Simulation summary

r²SCAN+rVV10, from the optical spectrum predicts that Na7Cd5 (space group C2/m) has a plasma energy of the free electrons of 4.67 eV.
r²SCAN, from the optical spectrum predicts that TmTaB4 (space group P6/mmm) has a plasma energy of the free electrons of 4.71 eV.
r²SCAN, from the optical spectrum predicts that Y2W2O7 (space group R3m) has a plasma energy of the free electrons of 1.10 eV.
r²SCAN+rVV10, from the optical spectrum gives Y4TeS2 (space group R-3m) a plasma energy of the free electrons of 1.66 eV.
r²SCAN, from the optical spectrum predicts that PrY3Zn2 (space group P21/m) has a plasma energy of the free electrons of 1.46 eV.
r²SCAN+rVV10, from the optical spectrum predicts that Ca4MgSn3 (space group I4/mcm) has a plasma energy of the free electrons of 1.95 eV.
r²SCAN, from the optical spectrum predicts that CaPtGe (space group Pnma) has a plasma energy of the free electrons of 4.08 eV.
r²SCAN, from the optical spectrum gives La4GeP2 (space group I-42d) a plasma energy of the free electrons of 2.09 eV.